## In₂O₃, diffusion of the S_{O}-Vac_{O} complex, bixbyite, charge state +2
DFT-r2SCAN results
remark: this method missed its lab check
ΔEm for three-dimensional migration: 2.41 eV